Simulation summary

compound & system & method & remark & C_Q(¹⁷O) [MHz] \\
\hline
a-InGaZnO$_{4}$ (cooling rate 3 K/ps) & O atom (bonded to 3 In and 1 Zn at 1.97 to 2.29 Å), non-defective cell, melt-quench realization 1 & HSE06 on r2SCAN geometries & such values missed their lab check; a learned potential made the glass & 1.70 \\